Computed values

Calculations on monoclinic ordered Zn0.25Hg0.75Te (space group Cm, monoclinic) with Stillinger-Weber (force field) (remark: without LO-TO splitting) yield a highest optical phonon frequency at Γ of 254 cm^-1.
Calculations on tetragonal ZrSi5N8 (space group I-4, tetragonal) (fixed GeSi5N8 cell) with GFN1-xTB (tight binding) (remark: without LO-TO splitting) yield a highest optical phonon frequency at Γ of 887 cm^-1.
Calculations on CoZrP2 (space group P4/nmm) (+3% uniaxial strain along [001], other dimensions held) with DFT-PBE (remark: without LO-TO splitting) yield a highest optical phonon frequency at Γ of 369 cm^-1.
Calculations on InGaPSb (space group P3m1) (on the lattice of InAlPSb) with DFT-PBE (remark: without LO-TO splitting) yield a highest optical phonon frequency at Γ of 312 cm^-1.
Calculations on cubic AsTe (space group Fm-3m, cubic) (+1% equibiaxial strain in (001), other strain components zero) with rev-vdW-DF2 (remark: without LO-TO splitting) yield a highest optical phonon frequency at Γ of 129 cm^-1.
Calculations on PbSnTi2O6 (space group P4/mmm) with DFT-PBEsol (remark: without LO-TO splitting) yield a highest optical phonon frequency at Γ of 711 cm^-1.
Calculations on hexagonal ordered ZnS0.5Se0.5 (space group P63mc, hexagonal) (under biaxial strain of +1% in the (0001) plane) with PET-OMat-S (machine-learned potential) (remark: without LO-TO splitting) yield a highest optical phonon frequency at Γ of 314 cm^-1.
With DFT (r2SCAN), we obtain for KScTi2O6 (space group P4/mmm) (remark: without LO-TO splitting) a highest optical phonon frequency at Γ of 851 cm^-1.